interstitial H in amorphous In-Mg oxide (In:Mg = 5:1), charge -1, with H bonded to In at 1.78 Å, In at 1.88 Å, and 2.28 Å from the nearest O | r2SCAN (remark: a learned potential made the glass; this method's wavenumbers just missed their lab check) | frequency of the highest harmonic H mode 1789 cm-1 | H Bader charge -0.41 e
Ba substituting for Pb at the head-to-tail 90° (101) domain wall in tetragonal PbTiO3, defect coordinates (0, 0, 0) referred to the nonpolar parent cell, charge q = 0, wall coverage of one defect per 89 Å² | r²SCAN on r²SCAN+rVV10 geometries (remark: not checked against measurements; a lower bound) | largest overall uphill energy for the domain wall to get past the defect, easier of the two directions 0.128 eV | E_a for domain-wall motion past the defect (overall, hard direction) 0.128 eV | ΔE‡ for motion of the undefected domain wall, same area of wall 0.047 eV
Ni3Si [Pm-3m], Ir migration by the vacancy mechanism, on Ni's site, paired with a vacancy of Ni | r2SCAN | Q_Bader(Ir), lowest-energy state -1.20 e | local magnetic moment on Ir in the most stable configuration 0.04 μ_B | ground-state relaxation volume 2.2 Å^3 | minimum Ir-Si distance in the ground state 2.48 Å | minimum Ir-Ni distance in the ground state 2.52 Å
amorphous In-Ga oxide (In:Ga = 1:2), O atom (bonded to 1 In and 2 Ga at 1.82 to 2.17 Å), defect-free, quenched sample 3 | r2SCAN (remark: such values missed their lab check; a learned potential made the glass) | ¹⁷O NMR quadrupolar coupling parameter C_Q 4.35 MHz | quadrupolar asymmetry parameter η_Q 0.53